Simulation summary

The (100) surface plane of potassium difluorodioxoiodate (KIO2F2) in Pca21, no. 29 (12.4 Å film) was studied in DFT-r2SCAN, where its E_vac − E_VBM equals 6.63 eV.